Simulation summary

DD-RSH-CAM run on ScTlGeBr6 (P312), indium-on-thallium substitution, 1 out of 6 finished: calculated largest energy gap near the Fermi level = 4.559 eV, calculated HOMO-LUMO gap = 4.559 eV
HSE06 run on ScTaO4 (scandium tantalate) (Pmn2_1), (1 0 0) surface, 3.9 Å thick finished: calculated energy gap = 6.36 eV
MACE-MPA-0 (machine-learned potential) run on SrMg5 (P6/mmm), neutral magnesium antisite on the strontium site, 72-atom simulation cell, Mg-rich chemical potentials finished: defect formation enthalpy ΔHf = 0.91 eV
HISS run on Ba6PdAg5 (Cmmm), (0 1 0) surface, 16.7 Å thick finished: electronic DOS in a window of about ±0.2 eV centered on the Fermi energy = 0.805 states/eV per atom
SevenNet-0 (machine-learned potential) run on TiSi2NbC4 (P3m1), neutral interstitial oxygen, 32 atoms per supercell, pure elements as reference finished: defect formation enthalpy ΔHf = -0.65 eV
BLYP run on PdCu4Au2 (P-4m2) (remark: doubtful: it includes the strain energy of another functional's geometry) finished: mixing enthalpy with respect to P4/mmm PdAu6 and P4/mmm PdCu6 = -35.41 meV atom⁻¹
PBEsol+D3(BJ) run on Cs2Rb2Cd4SbAs3 (I4mm) (remark: doubtful: it includes the strain energy of another functional's geometry) finished: E_form = -0.38 eV per atom
GGA-PBEsol run on VN (vanadium nitride) (I4_1md), (1 1 0) surface, 7.5 Å thick finished: electron affinity = 3.13 eV
r2SCAN+D3(BJ) run on CdZn7Te8 (P3m1), neutral tellurium-site vacancy (site 4 of 8), 48 atoms per supercell, pure elements as reference (remark: doubtful: it includes the strain energy of another functional's geometry) finished: defect formation enthalpy ΔHf = 2.46 eV
HSE06 run on Cs3TaO4 (I-42m) finished: calculated direct band gap = 4.579 eV
SevenNet-0 (machine-learned potential) run on GeSb2Te4 (R3m), Ti substituting for Sb (site 1 of 2), 1 in 8 (remark: doubtful: it includes the strain energy of another functional's geometry) finished: substitution energy = -1.24 eV
optPBE-vdW run on Mg2LaPt2 (P2/m) finished: electronic DOS in a window of about ±0.4 eV centered on the Fermi energy = 0.540 states/eV per atom
r²SCAN run on VMo4 (C2/m), (0 1 0) surface, 6.6 Å thick finished: WF = 4.75 eV
HSE03 run on Te2As2Se (R-3m) finished: me* = 0.10 m_0
GGA-PBEsol run on MnBiVO5 (P1) finished: largest on-site spin moment = 3.976 μB
vdW-DF3-opt2 run on Ge2Si (P2/m), (100) surface, 10.3 Å film, hydrogen-capped finished: ionisation energy = 4.79 eV
r2SCAN+SOC run on TiV5Sb2 (P-4m2), neutral interstitial hydrogen, 32 atoms per supercell, pure elements as reference (remark: doubtful: it includes the strain energy of another functional's geometry) finished: defect formation enthalpy ΔHf = -0.53 eV
LDA run on CaAuInGa (Cmc2_1), (0 1 0) surface, 15.8 Å thick finished: electronic DOS in a window of about ±0.2 eV centered on the Fermi energy = 0.358 states/eV per atom
r2SCAN+D3(BJ)-ATM run on NbAu2 (P6/mmm), Y substituting for Nb, 1 in 9 (remark: doubtful: it includes the strain energy of another functional's geometry) finished: substitution energy = -1.90 eV
HSE06+D3(BJ) run on TaMoS3Se (Pmc2_1), isolated sheet, 2L (remark: doubtful) finished: WF = 6.16 eV
HSE06 run on NbW4 (I4/m) finished: electronic DOS in a window of about ±0.4 eV centered on the Fermi energy = 0.318 states/eV per atom
rMS-RPBEl run on Hf2ZrNb2S10 (P3m1), Bi substituting for Nb (site 1 of 2), 1 in 6 (remark: doubtful: it includes the strain energy of another functional's geometry) finished: substitution energy = 2.57 eV
vdW-DF3-opt2 run on BaCaZn, thin film exposing the (100) face, thickness: approx. 14 Å, indexing: ordered cell, substitution: Sr for outermost Ca finished: calculated energy gap = 0.00 eV
LDA run on BaSrMn2F12 (R-3m) finished: me* = 4.26 m_0